First-principles data

When NbIrPt (space group Imm2, No. 44) is calculated with r2SCAN meta-GGA, the crystallographic density Dx is 17.02 g/cm³, the E_compound − E_competing phases is 141 meV atom⁻¹, the cohesive energy (E_coh) is 6.99 eV atom⁻¹ and the D(EF) is 0.73 per eV per atom. We ran r2SCAN+rVV10 on FeHf2Te2 (space group R3m) and found that its crystallographic density Dx is 9.04 g/cm³, its cohesive energy (E_coh) is 4.89 eV atom⁻¹ and its D(EF) is 0.33 per eV per atom. When Na2Au (space group I4/mcm) is calculated with GGA-PBE, the crystallographic density Dx is 5.21 g/cm³, the E_compound − E_competing phases is -61 meV atom⁻¹, the cohesive energy (E_coh) is 2.02 eV atom⁻¹ and the D(EF) is 0.31 per eV per atom. We ran r2SCAN meta-GGA on Sc₃IrGa₃Si₂ (space group P6̄2m, No. 189) and found that its crystallographic density Dx is 6.47 g/cm³, its E_compound − E_competing phases is 9 meV atom⁻¹, its cohesive energy (E_coh) is 4.95 eV atom⁻¹ and its D(EF) is 0.24 per eV per atom.